DFT results

Calculations on Ge substituting for one Co atom at a depth of 0.1 Å in Co/Si-terminated CoSi(100) with rev-vdW-DF2 (remark: this method missed its lab check on pure metals) yield an energy change on moving the impurity to this site from an equivalent site 4.3 Å below the surface of -3.16 eV.
With LAK on r2SCAN geometries, we obtain for a Ga atom (bonded to 5 O at 1.85 to 2.02 Å) in glassy InGaZnO₄ (melt-quench model no. 6, without defects) (remark: such values missed their lab check; a learned potential made the glass) a ⁷¹Ga quadrupole coupling C_Q (eQV_zz/h) of -8.4 MHz.